First-principles data

When the reaction Ru(Me-amd)2(CO)2* → Ru(CH3NC(CH3)NCH2)(Me-amd)(CO)2* + H* on Ru(10-15) precovered with 5.9 Si per nm² (1.69 nm² cell, Me-amd: N,N'-dimethylacetamidinate) is calculated with rev-vdW-DF2 (remark: this method missed its lab check on clean surfaces' barriers; it binds differently on the clean surface), the change in apparent activation energy relative to the clean surface, both measured from the gas phase is 3.17 eV.